a single Rh adatom on Ta(100)
functional: transition-state theory on r²SCAN+rVV10
remark: this method missed its lab check on barriers; the program warned about an electronic state
rate per path of hopping in the easiest direction (25 °C): 9.5e-21 s⁻¹
rate per path of hopping in the easiest direction (100 °C): 3.2e-14 s⁻¹
rate per path of hopping in the easiest direction (250 °C): 8.6e-07 s⁻¹
rate per path of hopping in the easiest direction (400 °C): 0.011 s⁻¹

single chromium atom on the (0001) face of cobalt
functional: transition-state theory on RPBE
remark: the same calculation in r2SCAN+rVV10 missed its lab check on barriers; functionals disagree on its spin
rate per path of hopping in the easiest direction (25 °C): 6.6e+10 s⁻¹

single hydrogen atom on the (111) face of copper
functional: transition-state theory on r²SCAN+rVV10
remark: this method missed its lab check on barriers
rate per path of hopping in the easiest direction (25 °C): 8.1e+10 s⁻¹
rate per path of hopping in the easiest direction (100 °C): 2.3e+11 s⁻¹

a single Ta adatom on Al(111)
functional: transition-state theory on PBEsol
remark: the same calculation in r2SCAN+rVV10 missed its lab check on barriers; the search for paths was incomplete; a saddle lies slightly off the traced path; the prefactor is assumed, and may be tenfold off
rate per path of hopping in the easiest direction (25 °C): 1.4e+11 s⁻¹
rate per path of hopping in the easiest direction (100 °C): 3.7e+11 s⁻¹

single Rh adatom on a pseudomorphic Rh overlayer one atomic layer thick on Ir(111)
functional: transition-state theory on RPBE with r²SCAN+rVV10's prefactor
remark: not checked against measurements; functionals disagree on its spin; the added element's arrangement is assumed
rate per path of hopping in the easiest direction (25 °C): 1.1e+10 s⁻¹
rate per path of hopping in the easiest direction (100 °C): 3.2e+10 s⁻¹

single palladium atom on the (110) face of tungsten
functional: transition-state theory on r²SCAN+rVV10
remark: this method missed its lab check on barriers
rate per path of hopping in the easiest direction (25 °C): 2400 s⁻¹
rate per path of hopping in the easiest direction (100 °C): 140000 s⁻¹
rate per path of hopping in the easiest direction (250 °C): 1.3e+07 s⁻¹
rate per path of hopping in the easiest direction (400 °C): 1.7e+08 s⁻¹

Ru self-adatom on Ru(0001) with 25 at.% Ti in the outermost layer
functional: transition-state theory on RPBE with r²SCAN+rVV10's prefactor
remark: not checked against measurements; the added element's arrangement is assumed
rate per path of hopping in the easiest direction (25 °C): 50 s⁻¹
rate per path of hopping in the easiest direction (100 °C): 7700 s⁻¹
rate per path of hopping in the easiest direction (250 °C): 2.4e+06 s⁻¹
rate per path of hopping in the easiest direction (400 °C): 5.8e+07 s⁻¹

single magnesium atom on the (110) face of molybdenum
functional: transition-state theory on RPBE with r²SCAN+rVV10's prefactor
remark: the same calculation in r2SCAN+rVV10 missed its lab check on barriers; only a scale, as the barrier is under 3 kT
rate per path of hopping in the easiest direction (400 °C): 1.4e+11 s⁻¹

single Si adatom on bare C54-TiSi2(001)
functional: transition-state theory on r²SCAN+rVV10
remark: this method missed its lab check on barriers; the thin slab distorts; the surface is metastable, as it has a lower form
rate per path of hopping in the easiest direction (25 °C): 2.3e-06 s⁻¹
rate per path of hopping in the easiest direction (100 °C): 0.011 s⁻¹
rate per path of hopping in the easiest direction (250 °C): 180 s⁻¹
rate per path of hopping in the easiest direction (400 °C): 40000 s⁻¹

a single F adatom on bare α-Al2O3(0001)
functional: transition-state theory on r²SCAN+rVV10
remark: this method missed its lab check on barriers; may depend on the cell and k-mesh
rate per path of hopping in the easiest direction (25 °C): 1.5e-28 s⁻¹
rate per path of hopping in the easiest direction (100 °C): 2.3e-20 s⁻¹
rate per path of hopping in the easiest direction (250 °C): 5.1e-11 s⁻¹
rate per path of hopping in the easiest direction (400 °C): 7.8e-06 s⁻¹

a single Co adatom on Au(111)
functional: transition-state theory on r²SCAN+rVV10
remark: this method missed its lab check on barriers
rate per path of hopping in the easiest direction (25 °C): 5.7e+10 s⁻¹
rate per path of hopping in the easiest direction (100 °C): 1.3e+11 s⁻¹

individual Cu adatom on the bare Ta-terminated (0001) face of θ-phase TaN
functional: transition-state theory on rev-vdW-DF2
remark: the same calculation in r2SCAN+rVV10 missed its lab check on barriers
rate per path of hopping in the easiest direction (25 °C): 2.3e+09 s⁻¹
rate per path of hopping in the easiest direction (100 °C): 9.2e+09 s⁻¹
rate per path of hopping in the easiest direction (250 °C): 4.3e+10 s⁻¹

single palladium atom on the (110) face of platinum
functional: transition-state theory on PBEsol
remark: the same calculation in r2SCAN+rVV10 missed its lab check on barriers
rate per path of hopping in the easiest direction (25 °C): 0.12 s⁻¹
rate per path of hopping in the easiest direction (100 °C): 58 s⁻¹
rate per path of hopping in the easiest direction (250 °C): 65000 s⁻¹
rate per path of hopping in the easiest direction (400 °C): 3.2e+06 s⁻¹

a single Ru adatom on monolayer MoS2
functional: transition-state theory on HSE06//r²SCAN+rVV10 with r²SCAN+rVV10's prefactor
remark: the same calculation in r2SCAN+rVV10 missed its lab check on barriers
rate per path of hopping in the easiest direction (25 °C): 0.021 s⁻¹
rate per path of hopping in the easiest direction (100 °C): 17 s⁻¹
rate per path of hopping in the easiest direction (250 °C): 35000 s⁻¹
rate per path of hopping in the easiest direction (400 °C): 2.4e+06 s⁻¹

Ni adatom on bare NiAl(110)
functional: transition-state theory on r²SCAN+rVV10
remark: this method missed its lab check on barriers
rate per path of hopping in the easiest direction (25 °C): 280000 s⁻¹
rate per path of hopping in the easiest direction (100 °C): 7.6e+06 s⁻¹
rate per path of hopping in the easiest direction (250 °C): 3.3e+08 s⁻¹
rate per path of hopping in the easiest direction (400 °C): 2.6e+09 s⁻¹

isolated Au adatom on single-layer WSe2
functional: transition-state theory on PBEsol
remark: the same calculation in r2SCAN+rVV10 missed its lab check on barriers; the prefactor is assumed, and may be tenfold off; only a scale, as the barrier is under 3 kT
rate per path of hopping in the easiest direction (250 °C): 1.1e+12 s⁻¹
rate per path of hopping in the easiest direction (400 °C): 2.4e+12 s⁻¹